Relaxed structures from a DFT study of In on W's site at the 1/2⟨111⟩ edge dislocation in W (Im-3m)

They can include metastable forms and reference structures, such as a clean host or a free molecule. Learned potentials proposed many of the starting structures, and made any amorphous part.

The defect in the dipole's cell (InW608), relaxed in PBEsol with the first 429 atoms held:
609
Lattice="39.8148 0 0 0.4843 31.2347 -2.5757 0 0 7.7272" pbc="T T T"
W 19.298 15.622 -1.289
W 0.711 15.689 -1.291
W 3.355 15.82 -1.294
W 16.659 15.759 -1.286
W 6.01 15.929 -1.294
W 14.012 15.882 -1.284
W 8.679 15.984 -1.291
W 11.351 15.967 -1.287
W 0.592 20.234 -1.29
W 3.272 20.339 -1.292
W 16.762 20.297 -1.286
W 5.967 20.417 -1.292
W 11.377 20.444 -1.288
W 14.076 20.389 -1.286
W 8.672 20.455 -1.29
W 0.388 24.712 -1.285
W 3.152 24.807 -1.289
W 16.925 24.777 -1.291
W 5.909 24.88 -1.291
W 8.663 24.918 -1.29
W 11.415 24.911 -1.289
W 14.168 24.861 -1.289
W 37.164 28.962 -1.287
W 40.011 29.091 -1.287
W 3.028 29.21 -1.289
W 17.08 29.177 -1.29
W 5.849 29.31 -1.29
W 14.257 29.289 -1.29
W 8.653 29.368 -1.291
W 11.45 29.361 -1.29
W 5.374 9.097 -0.057
W 7.901 9.272 -0.063
W 0.574 0.068 -0.001
W 17.627 0.074 -0.002
W 3.426 0.197 -0.001
W 14.772 0.211 -0.003
W 6.273 0.311 -0.003
W 11.928 0.324 0
W 9.102 0.365 -0.002
W 26.237 4.12 -0.001
W 29.012 4.095 0
W 31.789 4.123 0.001
W 23.455 4.192 0
W 34.573 4.195 0
W 20.657 4.295 0.002
W 37.372 4.295 -0.003
W 0.37 4.408 -0.006
W 17.84 4.415 0.005
W 3.21 4.536 -0.01
W 14.991 4.553 0.006
W 6.105 4.687 -0.01
W 12.079 4.715 -0.001
W 9.093 4.819 0
W 23.569 8.638 -0.002
W 26.292 8.576 -0.002
W 29.019 8.553 -0.001
W 31.748 8.574 0.001
W 34.474 8.634 0.002
W 20.855 8.729 0.001
W 37.193 8.722 -0.002
W 18.154 8.838 0.008
W 39.901 8.827 -0.008
W 2.76 8.949 -0.023
W 15.489 8.968 0.026
W 10.375 9.293 0.041
W 37.052 13.234 0.002
W 21.007 13.252 -0.003
W 18.364 13.384 -0.001
W 39.701 13.363 0
W 2.523 13.502 -0.004
W 15.731 13.528 0.002
W 5.157 13.643 -0.005
W 7.801 13.742 -0.004
W 13.098 13.666 0.002
W 10.452 13.753 0
W 39.592 17.923 -0.003
W 2.43 18.047 -0.005
W 5.097 18.148 -0.005
W 15.82 18.071 0.002
W 7.779 18.21 -0.003
W 10.468 18.217 0
W 13.151 18.166 0.002
W 39.41 22.452 0.003
W 2.308 22.552 -0.002
W 5.031 22.632 -0.004
W 15.933 22.578 -0.001
W 7.758 22.681 -0.003
W 10.486 22.687 -0.001
W 13.212 22.651 0
W 39.164 26.873 0.003
W 2.158 26.983 0
W 16.072 27.02 -0.002
W 4.952 27.076 -0.002
W 7.733 27.134 -0.003
W 10.508 27.145 -0.002
W 13.285 27.104 -0.001
W 21.919 31.124 0
W 36.119 31.087 -0.002
W 38.972 31.217 -0.001
W 12.895 9.13 0.063
W 7.845 6.914 1.249
W 25.276 1.925 1.288
W 28.078 1.872 1.288
W 30.875 1.887 1.288
W 22.458 2.027 1.288
W 33.685 1.962 1.288
W 36.509 2.071 1.286
W 19.623 2.152 1.289
W 39.346 2.193 1.285
W 2.385 2.325 1.284
W 16.77 2.29 1.288
W 13.895 2.44 1.286
W 5.261 2.468 1.286
W 8.141 2.579 1.282
W 11.014 2.568 1.288
W 28.098 6.325 1.287
W 30.85 6.332 1.288
W 22.591 6.436 1.289
W 25.346 6.362 1.287
W 33.605 6.383 1.288
W 19.829 6.534 1.292
W 36.365 6.465 1.286
W 17.058 6.646 1.3
W 39.13 6.564 1.281
W 2.091 6.674 1.271
W 4.908 6.789 1.259
W 14.248 6.765 1.31
W 11.331 6.902 1.325
W 25.418 10.831 1.284
W 28.12 10.79 1.286
W 30.826 10.796 1.288
W 33.528 10.847 1.29
W 22.728 10.913 1.284
W 36.219 10.936 1.29
W 20.054 11.022 1.287
W 38.894 11.047 1.287
W 17.401 11.149 1.293
W 1.731 11.175 1.279
W 4.355 11.326 1.27
W 14.775 11.3 1.302
W 6.958 11.479 1.267
W 9.565 11.543 1.288
W 12.173 11.461 1.306
W 38.766 15.598 1.287
W 1.592 15.734 1.284
W 17.539 15.714 1.289
W 14.896 15.844 1.292
W 4.239 15.86 1.281
W 12.24 15.945 1.29
W 6.899 15.955 1.283
W 9.57 15.986 1.287
W 1.483 20.271 1.284
W 4.169 20.369 1.283
W 6.868 20.435 1.285
W 12.278 20.431 1.289
W 14.973 20.361 1.29
W 9.574 20.457 1.287
W 1.309 24.746 1.289
W 4.072 24.835 1.286
W 15.086 24.836 1.286
W 6.828 24.898 1.285
W 9.58 24.921 1.286
W 12.332 24.899 1.287
W 38.115 29.006 1.289
W 1.141 29.131 1.288
W 18.025 29.135 1.285
W 3.97 29.246 1.286
W 6.786 29.336 1.285
W 12.383 29.343 1.285
W 15.196 29.255 1.286
W 9.586 29.374 1.285
W 3.644 8.994 2.544
W 6.228 9.16 2.504
W 8.746 9.3 2.54
W 18.579 0.028 2.575
W 1.525 0.112 2.575
W 4.377 0.238 2.574
W 15.724 0.166 2.573
W 7.218 0.338 2.571
W 12.874 0.291 2.574
W 10.042 0.362 2.574
W 27.163 4.106 2.575
W 29.937 4.099 2.576
W 32.716 4.143 2.576
W 24.384 4.164 2.575
W 35.505 4.226 2.575
W 21.591 4.258 2.577
W 38.308 4.331 2.572
W 1.313 4.449 2.568
W 18.781 4.373 2.579
W 15.946 4.505 2.583
W 4.167 4.583 2.566
W 7.089 4.737 2.574
W 13.058 4.661 2.581
W 10.076 4.81 2.566
W 24.476 8.614 2.573
W 27.2 8.563 2.574
W 29.928 8.555 2.576
W 32.656 8.59 2.577
W 21.758 8.696 2.575
W 35.381 8.661 2.577
W 19.052 8.8 2.581
W 38.098 8.755 2.572
W 0.982 8.865 2.564
W 16.375 8.921 2.593
W 13.754 9.07 2.625
W 11.222 9.255 2.642
W 35.28 13.158 2.579
W 19.244 13.339 2.574
W 37.936 13.276 2.577
W 0.766 13.408 2.574
W 16.608 13.479 2.577
W 3.401 13.55 2.571
W 13.976 13.623 2.578
W 6.037 13.683 2.571
W 11.336 13.732 2.577
W 8.685 13.758 2.573
W 0.66 17.966 2.572
W 16.705 18.033 2.577
W 3.317 18.084 2.57
W 14.043 18.138 2.578
W 5.99 18.174 2.571
W 8.675 18.219 2.573
W 11.364 18.205 2.576
W 0.498 22.487 2.577
W 16.838 22.548 2.574
W 3.215 22.581 2.572
W 14.12 22.63 2.576
W 5.939 22.653 2.572
W 8.667 22.688 2.573
W 11.395 22.68 2.575
W 40.102 26.911 2.577
W 3.09 27.016 2.574
W 17.005 26.986 2.572
W 5.88 27.1 2.573
W 8.658 27.144 2.573
W 11.433 27.137 2.574
W 14.212 27.08 2.574
W 37.07 31.13 2.574
W 20.015 31.216 2.575
W 3.022 6.712 3.841
W 5.87 6.835 3.829
W 5.223 11.382 3.842
W 7.826 11.514 3.846
W 26.212 1.9 3.864
W 29.01 1.869 3.864
W 31.81 1.906 3.864
W 23.399 1.989 3.863
W 34.625 1.996 3.863
W 20.57 2.109 3.864
W 37.454 2.111 3.861
W 0.48 2.236 3.86
W 17.724 2.243 3.864
W 3.342 2.372 3.86
W 14.856 2.39 3.862
W 6.223 2.512 3.862
W 11.973 2.532 3.86
W 9.099 2.584 3.859
W 26.263 6.345 3.862
W 29.015 6.322 3.863
W 31.768 6.345 3.864
W 23.51 6.408 3.863
W 34.524 6.407 3.863
W 20.75 6.499 3.866
W 37.286 6.497 3.86
W 0.238 6.599 3.854
W 17.984 6.607 3.872
W 15.193 6.724 3.884
W 8.96 6.919 3.85
W 12.319 6.864 3.899
W 26.318 10.813 3.861
W 29.022 10.786 3.862
W 31.728 10.808 3.864
W 23.624 10.882 3.859
W 34.427 10.874 3.866
W 20.943 10.983 3.861
W 37.113 10.971 3.865
W 18.283 11.105 3.866
W 39.78 11.088 3.86
W 2.609 11.222 3.852
W 15.648 11.246 3.874
W 13.041 11.413 3.883
W 10.437 11.53 3.874
W 37.005 15.508 3.865
W 39.646 15.643 3.862
W 18.419 15.668 3.863
W 2.473 15.778 3.858
W 15.778 15.802 3.867
W 5.124 15.897 3.857
W 13.127 15.916 3.867
W 7.788 15.974 3.86
W 10.46 15.981 3.864
W 39.518 20.195 3.863
W 2.377 20.306 3.859
W 15.868 20.331 3.865
W 5.068 20.395 3.859
W 7.77 20.447 3.861
W 13.178 20.412 3.865
W 10.476 20.453 3.863
W 39.28 24.678 3.868
W 2.231 24.778 3.863
W 16.005 24.808 3.861
W 4.99 24.859 3.861
W 7.746 24.911 3.861
W 10.498 24.919 3.862
W 13.25 24.882 3.862
W 39.063 29.049 3.864
W 18.971 29.092 3.86
W 2.086 29.171 3.863
W 16.137 29.217 3.861
W 4.91 29.28 3.861
W 13.319 29.319 3.861
W 7.72 29.356 3.861
W 10.518 29.371 3.861
W 16.676 0.12 5.149
W 5.325 0.277 5.149
W 13.822 0.253 5.149
W 8.161 0.356 5.148
W 36.438 4.259 5.149
W 39.246 4.369 5.146
W 2.259 4.491 5.142
W 5.133 4.634 5.141
W 11.078 4.768 5.137
W 25.384 8.593 5.149
W 39.001 8.79 5.146
W 1.873 8.905 5.135
W 4.513 9.043 5.108
W 7.064 9.223 5.073
W 20.125 13.295 5.148
W 1.645 13.455 5.149
W 4.278 13.598 5.146
W 6.918 13.717 5.147
W 38.711 17.879 5.149
W 1.544 18.008 5.147
W 4.206 18.118 5.146
W 6.884 18.195 5.147
W 4.122 22.608 5.147
W 6.848 22.669 5.148
W 17.939 26.949 5.147
W 6.806 27.119 5.148
W 9.583 27.148 5.149
W 15.141 27.052 5.149
W 39.438 0.025 5.15
W 2.475 0.155 5.151
W 10.984 0.347 5.151
W 25.311 4.14 5.151
W 28.088 4.098 5.151
W 30.863 4.108 5.152
W 22.524 4.224 5.152
W 33.644 4.167 5.151
W 19.72 4.334 5.154
W 16.896 4.459 5.158
W 14.028 4.606 5.156
W 8.095 4.783 5.159
W 28.11 8.556 5.15
W 30.838 8.562 5.152
W 33.565 8.611 5.153
W 22.663 8.666 5.15
W 36.287 8.69 5.151
W 19.952 8.763 5.154
W 17.263 8.878 5.163
W 14.616 9.017 5.187
W 12.057 9.2 5.225
W 9.556 9.3 5.156
W 36.167 13.195 5.154
W 38.819 13.319 5.152
W 17.486 13.431 5.151
W 14.854 13.577 5.154
W 12.218 13.703 5.154
W 9.568 13.762 5.15
W 17.589 17.992 5.153
W 14.932 18.106 5.154
W 9.572 18.221 5.15
W 12.259 18.189 5.153
W 1.403 22.52 5.151
W 15.027 22.606 5.151
W 9.577 22.69 5.15
W 12.304 22.668 5.151
W 38.225 26.834 5.155
W 1.223 26.947 5.152
W 4.022 27.047 5.15
W 12.358 27.123 5.15
W 35.168 31.045 5.15
W 20.968 31.17 5.151
W 38.021 31.173 5.15
W 27.145 1.883 6.44
W 29.943 1.875 6.44
W 32.746 1.932 6.439
W 24.338 1.955 6.439
W 35.567 2.032 6.438
W 21.515 2.067 6.44
W 18.675 2.197 6.44
W 38.399 2.151 6.436
W 1.431 2.28 6.436
W 15.814 2.339 6.439
W 4.301 2.42 6.437
W 12.933 2.49 6.436
W 7.182 2.55 6.436
W 10.057 2.582 6.439
W 27.181 6.332 6.438
W 29.933 6.325 6.439
W 24.428 6.383 6.439
W 32.686 6.362 6.44
W 35.444 6.435 6.438
W 21.671 6.467 6.441
W 38.208 6.53 6.435
W 1.163 6.636 6.426
W 18.907 6.569 6.446
W 3.961 6.749 6.413
W 6.849 6.882 6.393
W 27.219 10.799 6.437
W 29.924 10.788 6.439
W 32.629 10.825 6.441
W 21.835 10.947 6.436
W 24.52 10.855 6.435
W 35.324 10.903 6.442
W 38.005 11.008 6.439
W 0.849 11.131 6.433
W 19.167 11.063 6.44
W 16.523 11.196 6.447
W 3.483 11.273 6.424
W 6.089 11.435 6.417
W 8.694 11.537 6.429
W 37.886 15.553 6.44
W 16.128 6.685 6.456
W 13.293 6.811 6.466
W 10.273 6.922 6.451
W 13.906 11.357 6.457
W 11.304 11.501 6.455
W 27.277 19.716 -1.296
W 29.886 19.717 -1.277
W 32.507 19.807 -1.259
W 24.672 19.871 -1.314
W 22.063 20.042 -1.302
W 35.113 19.971 -1.272
W 37.749 20.11 -1.282
W 19.422 20.18 -1.292
W 25.315 24.421 -1.325
W 34.638 24.494 -1.261
W 22.468 24.559 -1.311
W 37.434 24.606 -1.275
W 19.687 24.677 -1.298
W 28.544 28.664 -1.287
W 31.42 28.701 -1.286
W 25.666 28.752 -1.288
W 34.3 28.826 -1.285
W 22.784 28.902 -1.291
W 19.922 29.046 -1.291
W 28.483 24.368 -1.22
W 31.741 24.369 -1.236
W 26.521 22.025 -0.109
W 29.024 13.022 -0.001
W 31.713 13.048 0.002
W 23.663 13.134 -0.006
W 26.338 13.054 -0.004
W 34.389 13.125 0.003
W 26.375 17.532 -0.007
W 29.03 17.48 0.001
W 31.673 17.532 0.006
W 34.317 17.645 0.006
W 23.738 17.661 -0.009
W 21.107 17.809 -0.004
W 36.95 17.787 0.002
W 18.47 17.947 0.001
W 29.025 21.973 0.017
W 23.963 22.219 -0.045
W 34.081 22.2 0.045
W 36.723 22.336 0.019
W 21.325 22.365 -0.022
W 18.64 22.481 -0.004
W 27.528 26.479 0.013
W 30.52 26.476 0.004
W 24.576 26.633 -0.012
W 33.47 26.614 0.01
W 21.705 26.784 -0.011
W 36.34 26.752 0.009
W 18.877 26.911 -0.005
W 27.61 30.898 0
W 30.436 30.889 0.002
W 24.773 30.989 -0.001
W 33.272 30.969 0.001
W 31.526 22.02 0.104
W 26.29 24.38 1.241
W 25.467 15.321 1.282
W 28.135 15.262 1.285
W 30.81 15.267 1.29
W 33.472 15.347 1.293
W 22.816 15.438 1.282
W 36.123 15.465 1.291
W 20.176 15.573 1.285
W 28.156 19.706 1.275
W 30.767 19.737 1.31
W 25.542 19.82 1.26
W 33.37 19.862 1.312
W 22.939 19.991 1.27
W 35.986 20.021 1.3
W 20.308 20.137 1.28
W 38.631 20.153 1.29
W 17.651 20.26 1.288
W 29.692 24.335 1.336
W 32.734 24.415 1.323
W 23.411 24.519 1.259
W 35.576 24.531 1.311
W 20.612 24.638 1.274
W 38.358 24.642 1.296
W 17.846 24.746 1.283
W 26.626 28.713 1.29
W 29.501 28.663 1.293
W 32.379 28.739 1.289
W 23.744 28.85 1.286
W 35.257 28.872 1.29
W 20.873 29 1.285
W 27.339 21.98 2.458
W 24.822 22.161 2.5
W 22.21 22.319 2.549
W 27.234 13.037 2.573
W 29.922 13.024 2.576
W 24.554 13.103 2.57
W 32.608 13.068 2.579
W 21.891 13.21 2.571
W 27.256 17.505 2.567
W 29.912 17.483 2.577
W 24.621 17.619 2.568
W 32.557 17.565 2.582
W 35.195 17.692 2.581
W 21.984 17.758 2.569
W 37.83 17.833 2.576
W 19.351 17.903 2.575
W 32.361 22.092 2.648
W 34.951 22.249 2.611
W 19.539 22.445 2.565
W 37.615 22.376 2.585
W 28.535 26.436 2.589
W 31.529 26.524 2.582
W 25.553 26.573 2.566
W 22.655 26.737 2.564
W 34.435 26.664 2.586
W 37.284 26.794 2.583
W 19.816 26.871 2.569
W 28.555 30.883 2.577
W 31.38 30.909 2.579
W 25.722 30.951 2.574
W 34.221 31.006 2.576
W 22.872 31.076 2.575
W 29.836 21.945 2.653
W 26.427 19.786 3.845
W 23.804 19.926 3.837
W 27.288 24.34 3.812
W 24.353 24.477 3.829
W 21.54 24.598 3.845
W 26.356 15.294 3.857
W 29.026 15.257 3.862
W 31.697 15.291 3.867
W 23.698 15.396 3.857
W 34.357 15.383 3.868
W 21.056 15.528 3.859
W 29.036 19.675 3.856
W 31.64 19.768 3.891
W 34.241 19.918 3.883
W 21.187 20.092 3.853
W 36.868 20.066 3.871
W 18.538 20.22 3.861
W 30.8 24.344 3.9
W 33.697 24.457 3.896
W 36.51 24.569 3.879
W 18.766 24.712 3.855
W 27.584 28.678 3.863
W 30.461 28.67 3.869
W 24.703 28.8 3.863
W 33.342 28.781 3.867
W 36.213 28.918 3.866
W 21.828 28.951 3.861
W 28.129 13.026 5.149
W 25.445 13.077 5.147
W 22.777 13.171 5.146
W 28.142 17.48 5.149
W 25.493 17.566 5.14
W 22.861 17.709 5.143
W 20.23 17.857 5.149
In 28.192 22.03 5.085
W 25.603 22.089 5.059
W 23.074 22.268 5.114
W 20.426 22.405 5.139
W 17.74 22.516 5.147
W 29.526 26.437 5.149
W 23.615 26.685 5.141
W 20.758 26.828 5.142
W 26.668 30.919 5.15
W 30.818 13.034 5.152
W 33.499 13.095 5.155
W 30.798 17.498 5.158
W 33.438 17.602 5.158
W 36.073 17.74 5.155
W 30.759 21.969 5.243
W 33.241 22.146 5.211
W 35.846 22.294 5.174
W 38.511 22.413 5.159
W 26.533 26.518 5.15
W 32.501 26.566 5.168
W 35.39 26.708 5.162
W 29.494 30.881 5.153
W 32.325 30.935 5.153
W 23.824 31.031 5.151
W 27.245 15.274 6.436
W 29.918 15.258 6.441
W 32.586 15.316 6.444
W 24.583 15.358 6.433
W 35.241 15.423 6.443
W 21.936 15.482 6.434
